crystal & system & theory & remark & highest zone-center phonon [cm-1] \\
\hline
Heusler YPd2Sn & at p = 5 GPa & SOGGA & without LO-TO splitting & 191 \\